{"compound": "single gas-phase pair of neutral Sr and Ba atoms", "system": "lowest-lying state found, rV(r)/(Z_1Z_2) in atomic units", "method": "scalar-relativistic r²SCAN", "remark": "not checked against measurements", "screening function (2.4 Å apart)": 0.000202, "screening function (2.6 Å apart)": 0.000111, "screening function (2.8 Å apart)": 5.6e-05, "screening function (3 Å apart)": 2.14e-05, "screening function (3.25 Å apart)": -1.2e-06, "screening function (3.5 Å apart)": -5.1e-06}
{"compound": "α-cristobalite SiO2(101) surface with a single-silanol density of 4.9 nm⁻²", "system": "reaction O-Si(nPr)(OMe)2* + H → O-Si(nPr)(OMe)* + MeOH (ligand's removal by a hydrogen atom; following O-H* + Si(nPr)(OMe)3 → O-Si(nPr)(OMe)2* + MeOH; the grafted Si is bonded to one O of the surface), 1.63 nm² surface cell", "method": "transition-state theory on rev-vdW-DF2//r²SCAN+rVV10", "remark": "not checked against measurements", "log10 of the rate of crossing the barrier in s⁻¹ (from the gas at 1 Torr, per free site, 100 °C)": -8.3, "log10 of the rate of crossing the barrier in s⁻¹ (from the gas at 1 Torr, per free site, 200 °C)": -5.5, "log10 of the rate of crossing the barrier in s⁻¹ (from the gas at 1 Torr, per free site, 300 °C)": -3.6, "log10 of the rate of crossing the barrier in s⁻¹ (from the gas at 1 Torr, per free site, 400 °C)": -2.4}